ordered Mg0.5Cd0.5Se in Cm was studied in r²SCAN+rVV10, where its gap slope with pressure equals 60.8 meV/GPa, its theoretical gap slope with log volume equals -3.17 eV, its theoretical least direct gap slope with log volume equals -3.17 eV and its hydrostatic bulk modulus equals 52.2 GPa.
Within r²SCAN+U, Na2Co(SeO4)2·2H2O in P-1 is found to have a gap slope with pressure of -1.8 meV/GPa, a theoretical gap slope with log volume of 0.09 eV, a theoretical least direct gap slope with log volume of 0.18 eV, a log moment slope with log volume of -0.01 and a hydrostatic bulk modulus of 47.0 GPa.
Within r²SCAN+rVV10, Cl2 Cs1 O3 Se1 Y1 in P21/c is found to have a gap slope with pressure of -76.7 meV/GPa, a theoretical gap slope with log volume of 1.68 eV, a theoretical least direct gap slope with log volume of 1.85 eV and a hydrostatic bulk modulus of 21.9 GPa.
iodine(III) fluoride in Pnma was studied in r²SCAN+rVV10, where its gap slope with pressure equals -86.1 meV/GPa, its theoretical gap slope with log volume equals 1.91 eV, its theoretical least direct gap slope with log volume equals 1.42 eV and its hydrostatic bulk modulus equals 22.2 GPa.
Within r²SCAN+U, O5 Si1 V2 in Fddd is found to have a gap slope with pressure of -6.6 meV/GPa, a theoretical gap slope with log volume of 1.29 eV, a theoretical least direct gap slope with log volume of 1.11 eV, a log moment slope with log volume of 0.29 and a hydrostatic bulk modulus of 196 GPa.
Within r²SCAN, rhombohedral perovskite BiAlO3 is found to have a gap slope with pressure of -12.3 meV/GPa, a theoretical gap slope with log volume of 1.60 eV, a theoretical least direct gap slope with log volume of 1.98 eV and a hydrostatic bulk modulus of 130 GPa.
Within r²SCAN+rVV10, As1 Ba2 Bi1 Zn1 in P21/m is found to have a gap slope with pressure of -57.5 meV/GPa, a theoretical gap slope with log volume of 1.67 eV, a theoretical least direct gap slope with log volume of 1.67 eV and a hydrostatic bulk modulus of 29.0 GPa.
Ba3 S2 Se1 in C2/c was studied in r²SCAN+rVV10, where its gap slope with pressure equals -36.1 meV/GPa, its theoretical gap slope with log volume equals 1.60 eV, its theoretical least direct gap slope with log volume equals 2.06 eV and its hydrostatic bulk modulus equals 44.4 GPa.
Li1 Mo1 O7 P2 in P21 was studied in r²SCAN+U, where its gap slope with pressure equals 62.7 meV/GPa, its theoretical gap slope with log volume equals -3.69 eV, its theoretical least direct gap slope with log volume equals -3.30 eV, its log moment slope with log volume equals 0.01 and its hydrostatic bulk modulus equals 58.8 GPa.
Within r²SCAN, Cu2 Mn1 Se4 Si1 in I-42m is found to have a gap slope with pressure of 44.3 meV/GPa, a theoretical gap slope with log volume of -3.01 eV, a theoretical least direct gap slope with log volume of -3.01 eV, a log moment slope with log volume of 0.09 and a hydrostatic bulk modulus of 68.1 GPa.
Mn1 O4 Sb1 in Cmmm was studied in r²SCAN+U, where its gap slope with pressure equals -32.9 meV/GPa, its theoretical gap slope with log volume equals 4.64 eV, its theoretical least direct gap slope with log volume equals 4.82 eV, its log moment slope with log volume equals 0.22 and its hydrostatic bulk modulus equals 141 GPa.
C10H8Br2CdI2N2 in P21/c was studied in r²SCAN+rVV10, where its gap slope with pressure equals 28.7 meV/GPa, its theoretical gap slope with log volume equals -0.28 eV, its theoretical least direct gap slope with log volume equals 0.63 eV and its hydrostatic bulk modulus equals 9.7 GPa.
MgZnSi2O6 in C2/c was studied in r²SCAN, where its gap slope with pressure equals 20.7 meV/GPa, its theoretical gap slope with log volume equals -1.85 eV, its theoretical least direct gap slope with log volume equals -1.38 eV and its hydrostatic bulk modulus equals 89.3 GPa.
Within r²SCAN+U+rVV10, MgNi3F8 in R-3m is found to have a gap slope with pressure of -15.3 meV/GPa, a theoretical gap slope with log volume of 0.64 eV, a theoretical least direct gap slope with log volume of -0.12 eV, a log moment slope with log volume of 0.00 and a hydrostatic bulk modulus of 41.8 GPa.
Within r²SCAN+U, KFeMo2O8 in P-3m1 is found to have a gap slope with pressure of 13.7 meV/GPa, a theoretical gap slope with log volume of -0.46 eV, a theoretical least direct gap slope with log volume of -0.47 eV, a log moment slope with log volume of 0.02 and a hydrostatic bulk modulus of 33.7 GPa.
Ir2 O6 Sr1 in P-31m was studied in r²SCAN, where its gap slope with pressure equals -11.3 meV/GPa, its theoretical gap slope with log volume equals 1.06 eV, its theoretical least direct gap slope with log volume equals 0.87 eV, its log moment slope with log volume equals 0.27 and its hydrostatic bulk modulus equals 94.0 GPa.
dicesium pentafluoroaluminate in Pmn21 was studied in r²SCAN, where its gap slope with pressure equals 146 meV/GPa, its theoretical gap slope with log volume equals -3.60 eV, its theoretical least direct gap slope with log volume equals -3.95 eV and its hydrostatic bulk modulus equals 24.7 GPa.
Within r²SCAN+rVV10, K2 Se6 Y2 Zr1 in C2/m is found to have a gap slope with pressure of -55.1 meV/GPa, a theoretical gap slope with log volume of 1.83 eV, a theoretical least direct gap slope with log volume of 0.60 eV and a hydrostatic bulk modulus of 33.2 GPa.
C11H18N4S3 in P21 was studied in r²SCAN+rVV10, where its gap slope with pressure equals -92.1 meV/GPa, its theoretical gap slope with log volume equals 1.00 eV, its theoretical least direct gap slope with log volume equals 0.06 eV and its hydrostatic bulk modulus equals 10.8 GPa.
Within r²SCAN+U, lithium chromium diphosphate in P21 is found to have a gap slope with pressure of 46.1 meV/GPa, a theoretical gap slope with log volume of -3.23 eV, a theoretical least direct gap slope with log volume of -3.36 eV, a log moment slope with log volume of 0.03 and a hydrostatic bulk modulus of 70.1 GPa.
Within r²SCAN, Ca1 Ir1 O6 Sr3 in R-3c is found to have a gap slope with pressure of -8.7 meV/GPa, a theoretical gap slope with log volume of 0.98 eV, a theoretical least direct gap slope with log volume of 0.78 eV, a log moment slope with log volume of 0.07 and a hydrostatic bulk modulus of 113 GPa.
Within r²SCAN+rVV10, CsDy(C2O4)(SO4)·H2O in P21/c (remark: 4f levels left out) is found to have a gap slope with pressure of -36.7 meV/GPa, a theoretical gap slope with log volume of 1.44 eV, a theoretical least direct gap slope with log volume of 1.44 eV and a hydrostatic bulk modulus of 39.2 GPa.
Within r²SCAN, barium sulphate in Pnma is found to have a gap slope with pressure of 103 meV/GPa, a theoretical gap slope with log volume of -5.98 eV, a theoretical least direct gap slope with log volume of -5.67 eV and a hydrostatic bulk modulus of 58.4 GPa. Experiment gives it a bulk modulus of 58 GPa.
Within r²SCAN+rVV10, KH7C3O3 in C2/m is found to have a gap slope with pressure of 115 meV/GPa, a theoretical gap slope with log volume of -2.61 eV, a theoretical least direct gap slope with log volume of -3.31 eV and a hydrostatic bulk modulus of 22.6 GPa.